{"compound": "Mo(NH)F* decomposition to Mo(NH)* + F* over Mo/N-terminated β-Mo₂N(001)", "method": "optB88-vdW//rev-vdW-DF2", "remark": "this method puts whole depositions too far uphill; the program warned about an electronic state", "reaction energy (each species adsorbed separately) [eV]": 1.07}
{"compound": "gas-phase reaction TaEt5 + NH3 → TaEt4(NH2) + C2H6", "method": "ωB97M-V//PBE0-D3(BJ)", "remark": "not checked against measurements", "reaction enthalpy at 298 K [kJ/mol]": -109.7, "Gibbs energy of reaction at 298 K and 1 bar [kJ/mol]": -118, "Gibbs energy of reaction at 500 K and 1 bar [kJ/mol]": -121, "Gibbs energy of reaction at 700 K and 1 bar [kJ/mol]": -124}
{"compound": "reactant complex (RC) of the protolysis MoOF₄(g) + CH₃OH(g) → MoO(CH₃O)F₃(g) + HF(g)", "system": "singlet state", "method": "ωB97X-D3(BJ)", "H-F distance (bond that the reaction forms) [Å]": 2.43, "H-F Mayer bond order (bond that the reaction forms)": 0.00}
{"compound": "outward migration of boron at Cu(111)", "system": "2.0 B nm⁻², initial state: lowest-energy site 2.15–4.3 Å deep, final state: lowest-energy site ≤ 2.15 Å deep", "method": "RPBE on rescaled rev-vdW-DF2 geometries", "remark": "not checked against measurements", "overall barrier (without zero-point energy) [eV]": 0.93}
{"compound": "amorphous SiO₂ with 4.1 OH per 100 Å² of surface", "system": "reaction O-[C4H12NSi]* + Zr(NMe2)4 → O-Zr(NMe2)3* + [C4H12NSi]NMe2 (Zr(NMe2)4 = tetrakis(dimethylamido)zirconium) at a full inhibitor layer of bis(dimethylamino)dimethylsilane (bound by SiMe2(NMe2)2 + H* → SiC4H12N* + C2H7N; 2.1 per nm²), cell footprint 1.45 nm², gas pressure set to 10 Pa", "method": "transition-state theory on rev-vdW-DF2//r2SCAN+rVV10", "remark": "not checked against measurements; an unconfirmed saddle; one patch of a glass that a learned potential made; the slab has a lower form; with estimated vibrations", "log10 of the rate constant of the reaction from the adsorbed state in s⁻¹ (250 °C)": -10.6}
{"compound": "reaction Ru(PhEt)(chd)* → Ru(cyclo[CH2CHCHCHCHCH])(PhEt)* + H* on Ru(0001) precovered with 1.3 PhEt per nm²", "system": "1.59 nm² cell, PhEt: ethylbenzene, chd: 1,3-cyclohexadiene", "method": "harmonic transition-state theory on RPBE//rev-vdW-DF2", "remark": "any barrier to entering the layer is left out; may be too fast, as any rise to the separated fragments isn't counted", "log10 of the reaction probability per collision from the gas (300 °C, if the layer doesn't block it)": -18.9}
{"compound": "single gas-phase pair of neutral Rh and Pb atoms", "system": "classical trajectories on the repulsive branch of the lowest potential curve found, at the stated c.m. energy", "method": "scalar-relativistic MP2", "remark": "not checked against measurements; far from CCSD(T), as second order isn't enough", "momentum-transfer cross section (at 100 eV) [Å²]": 5.68, "momentum-transfer cross section (at 300 eV) [Å²]": 3.74}
{"compound": "fifth transition state in the aqueous cleavage of the Si-N bond of Si(NH2)2F-NHSiH3 (a cluster model of silicon nitride) by water (helped by H2SO4)", "system": "3 further explicit waters, etchant at 1 mol/L, its parts already together, associative path; at this point: 2 H transfers", "method": "B3LYP-D4/C-PCM", "Si-N distance (bond to the leaving group) [Å]": 1.836, "magnitude of the imaginary frequency [cm-1]": 611}
{"compound": "single gas-phase pair of neutral K and Nb atoms", "system": "lowest-energy spin-unrestricted solution found", "method": "scalar-relativistic r2SCAN", "expectation value of S² (0.25 Å apart)": 6.04, "expectation value of S² (0.3 Å apart)": 12, "expectation value of S² (0.35 Å apart)": 1.50, "expectation value of S² (0.4 Å apart)": 2.08, "expectation value of S² (0.45 Å apart)": 2.09, "expectation value of S² (0.5 Å apart)": 2.05}
{"compound": "amorphous InGaZnO_x (In/Ga/Zn molar ratio 4/2/3)", "system": "Zn atom (bonded to 4 O; 2.54 Å from the defect) at interstitial H (charge -1; as a hydroxyl; nearest metals In at 2.3 Å, Zn at 2.5 Å, In at 2.6 Å, Zn at 2.8 Å and In at 2.9 Å)", "method": "r²SCAN", "remark": "not checked against measurements; a learned potential made the glass; metals trap two of the electrons, and in HSE06 such forms are almost never as stable as charge +1; includes a lasting rearrangement of the glass; without the cell's charged background, about 0.2 eV higher per unit of positive charge; with the core hole its sign may differ", "initial-state Zn 1s binding-energy shift (relative to its element's mean in the defect-free film) [eV]": -0.30, "initial-state Zn 1s binding-energy shift (relative to the same atom without the defect) [eV]": -0.05}
{"compound": "hydroxylated anatase TiO₂(001) slab with 4.7 terminally bound OH per nm² of surface", "system": "C atom (bonded to 3 H and C) of intact adsorbed EtSH, 0.78 nm⁻² coverage", "method": "HSE06 ΔSCF on r2SCAN+rVV10 geometries", "remark": "not checked against measurements; the real surface's full reconstruction is left out", "core-level C 1s binding-energy shift (relative to C bonded to 3 H and C in gaseous EtSH) [eV]": -0.53}
{"compound": "pristine TiN(100)", "system": "inhibitor layer of diethyl disulfide (bound by Et2S2 → 2 C2H5S*), cell footprint 1.78 nm²", "method": "r2SCAN+rVV10", "remark": "this method missed its lab check on layers' densities and losses; its electronic state is in doubt", "reaction energy per added molecule (from 2.2 to 2.8 per nm²) [eV]": -2.45, "reaction energy per added molecule (from 2.8 to 3.4 per nm²) [eV]": -0.62}
{"compound": "gaseous Ni(PH3)", "system": "name: (phosphine)nickel", "method": "r2SCAN-D4//ωB97X-D3(BJ)", "remark": "not checked against measurements", "adiabatic ionization energy [eV]": 6.63, "anion vertical detachment energy [eV]": 1.12}
{"compound": "amorphous InGaZnO_x (In/Ga/Zn molar ratio 5/1/3)", "system": "O atom (bonded to 2 In and 1 Ga; 2.86 Å from the defect) at interstitial H (charge +1; as a hydroxyl; nearest metals Zn at 2.4 Å, In at 2.6 Å, Ga at 2.6 Å, In at 2.8 Å and In at 3.1 Å)", "method": "HSE06 on r2SCAN geometries", "remark": "such values missed their lab check; a learned potential made the glass", "quadrupole coupling C_Q of ¹⁷O [MHz]": 5.55}
{"compound": "InGaZnO4", "space_group": "P2/m", "system": "vacancy of O next to a vacancy of Zn, with its cations ordered, in its lowest form at each charge", "method": "DD-r2SCAN", "remark": "not checked against measurements", "transition level above valence band (+1/0) [eV]": 1.17, "pressure coefficient of the transition level's height above the valence band (+1/0) [meV/GPa]": -9, "pressure coefficient of the transition level's depth below the conduction band (+1/0) [meV/GPa]": 32}
{"compound": "amorphous InGaZnO_x (In/Ga/Zn molar ratio 1/1/2)", "system": "Zn atom (bonded to 4 O; 3.02 Å from the defect) at interstitial H (charge -1; as a hydroxyl; nearest metals Zn at 2.5 Å, In at 2.6 Å, Zn at 2.6 Å, Zn at 2.9 Å and Zn at 3.0 Å)", "method": "LAK on r2SCAN geometries", "remark": "such values missed their lab check; a learned potential made the glass; it may ionize in a larger cell; metals trap two of the electrons, and in HSE06 such forms are almost never as stable as charge +1; includes a lasting rearrangement of the glass", "quadrupole coupling C_Q of ⁶⁷Zn [MHz]": 27.0}